Simulation summary

* HfTi₂VO₈ [Cm]: PBE+U (remark: doubtful) hole mass (harmonic mean over directions) 2.245 m_e
* CdHgZn₂S₄ [P3m1], +2% isotropic strain within the (0001) plane: r2SCAN meta-GGA hole mass (harmonic mean over directions) 0.482 m_e, energy relative to the unstrained cell 5.729 meV/atom, mean in-plane stress, positive in tension 2.087 GPa